Computed values

Within LAK ΔSCF on r2SCAN geometries, an In atom (neighbours O at 2.01, 2.11, 2.15, 2.19 and 2.37 Å; nearest metal Ga at 3.00 Å; 2.38 Å from the defect) at an O vacancy (charge +2; the missing O was bonded to 1 In, 1 Ga and 2 Zn; nearest metals Ga at 2.2 Å, In at 2.4 Å, Zn at 2.7 Å, Zn at 2.9 Å and Ga at 3.3 Å) in InGaZnO4 (amorphous, quench rate = 270 K/ps) (remark: not checked against measurements; a learned potential made the glass; without the cell's charged background, about 0.2 eV higher per unit of positive charge) is found to have a ΔEB(In 3d) with respect to the pristine-film In average of 0.83 eV.
Within r2SCAN ΔSCF, an In atom (neighbours O at 2.05, 2.13, 2.14 and 2.34 Å; H at 1.77 Å; nearest metal Ga at 3.16 Å; 1.77 Å from the defect) at an O vacancy holding two H (charge 0; as two H on metals; the missing O was bonded to 3 In; nearest metals In at 2.0 Å, In at 2.2 Å, In at 2.3 Å, Ga at 3.0 Å and Zn at 3.1 Å) in non-crystalline In–Ga–Zn oxide with [In]:[Ga]:[Zn] = 4:2:3 (remark: not checked against measurements; a learned potential made the glass) is found to have a ΔEB(In 3d) with respect to the pristine-film In average of 0.09 eV.
An In atom (neighbours O at 2.07, 2.14, 2.14, 2.18 and 2.22 Å; nearest metal Zn at 3.04 Å) in amorphous In-Ga-Zn oxide (In:Ga:Zn = 1:3:6) (defect-free, quenched sample 3) was studied in LAK ΔSCF on r2SCAN geometries (remark: not checked against measurements; a learned potential made the glass), where its ΔEB(In 3d) with respect to the pristine-film In average equals 0.17 eV.
Within LAK ΔSCF on r2SCAN geometries, an In atom (neighbours O at 2.10, 2.12, 2.13 and 2.23 Å; H at 1.79 Å; nearest metal In at 3.27 Å; 1.79 Å from the defect) at an O vacancy holding one H (charge -1; as H on metal; the missing O was bonded to 2 In and 1 Ga; nearest metals In at 1.8 Å, In at 2.2 Å, Ga at 2.9 Å, Ga at 3.2 Å and Ga at 3.2 Å) in amorphous oxide of In and Ga in the atomic ratio 2:1 (remark: not checked against measurements; a learned potential made the glass; it may ionize in a larger cell; metals trap two of the electrons, and in HSE06 such forms are almost never as stable as charge +1; without the cell's charged background, about 0.2 eV higher per unit of positive charge) is found to have a ΔEB(In 3d) with respect to the pristine-film In average of 0.14 eV.
A metal with a share of the trapped electrons at interstitial H (charge -1; with two electrons trapped on metals) in amorphous In2O3 (a-In2O3) was studied in HSE06 ΔSCF on r2SCAN geometries (remark: not checked against measurements; a learned potential made the glass; without the cell's charged background, about 0.2 eV higher per unit of positive charge; most sites may ionize in a larger cell; some sites aren't minima in HSE06; most sites include a lasting rearrangement of the glass; most sites are probably less stable than at charge +1), where its In 3d binding energy minus its mean value in the defect-free film (averaged over 29 In sites) equals -0.38 eV, its min. ΔBE(In 3d) (29 In sites, vs. mean In BE of the defect-free film) equals -0.96 eV, its highest In 3d core-level shift among 29 In sites, relative to the mean In 3d binding energy of the defect-free film equals 0.07 eV, its ΔEB(In 3d) relative to the In average in the defect-free film (mean of the 4 sites coordinated to 3 O) equals -0.45 eV, its ΔEB(In 3d) relative to the In average in the defect-free film (mean of the 20 sites coordinated to 4 O) equals -0.35 eV and its ΔEB(In 3d) relative to the In average in the defect-free film (mean of the 5 sites coordinated to 5 O) equals -0.44 eV.
An In atom (neighbours O at 2.10, 2.15, 2.19, 2.30, 2.36 and 2.38 Å; nearest metal Zn at 3.07 Å; 2.57 Å from the defect) at interstitial H (charge +1; as a hydroxyl; nearest metals Zn at 2.5 Å, In at 2.6 Å, In at 2.7 Å, In at 3.1 Å and Ga at 3.2 Å) in non-crystalline In–Ga–Zn oxide with [In]:[Ga]:[Zn] = 5:1:6 was studied in HSE06 ΔSCF on r2SCAN geometries (remark: not checked against measurements; a learned potential made the glass; without the cell's charged background, about 0.2 eV higher per unit of positive charge), where its ΔEB(In 3d) with respect to the pristine-film In average equals 0.42 eV.
The nearest metal to an H on metal at an O vacancy holding two H (charge +2) in non-crystalline In–Ga–Zn oxide with [In]:[Ga]:[Zn] = 10:1:1 was studied in LAK ΔSCF on r2SCAN geometries (remark: not checked against measurements; a learned potential made the glass; without the cell's charged background, about 0.2 eV higher per unit of positive charge), where its In 3d binding energy minus its mean value in the defect-free film (averaged over 4 In sites) equals 0.32 eV, its min. ΔBE(In 3d) (4 In sites, vs. mean In BE of the defect-free film) equals 0.21 eV and its highest In 3d core-level shift among 4 In sites, relative to the mean In 3d binding energy of the defect-free film equals 0.60 eV.
Within LAK ΔSCF on r2SCAN geometries, an In atom (with a share of the trapped electrons; neighbours O at 2.10, 2.20 and 2.21 Å; nearest metal In at 2.86 Å; 1.7 Å from the defect) at an O vacancy holding one H (charge -1; as H on metal; the missing O was bonded to 1 In, 1 Ga and 2 Zn; nearest metals In at 1.7 Å, In at 2.1 Å, Zn at 2.2 Å, Ga at 2.7 Å and Zn at 3.2 Å) in non-crystalline In–Ga–Zn oxide with [In]:[Ga]:[Zn] = 1:1:2 (remark: not checked against measurements; a learned potential made the glass; metals trap two of the electrons, and in HSE06 such forms are almost never as stable as charge +1; includes a lasting rearrangement of the glass; without the cell's charged background, about 0.2 eV higher per unit of positive charge) is found to have a ΔEB(In 3d) with respect to the pristine-film In average of -0.18 eV.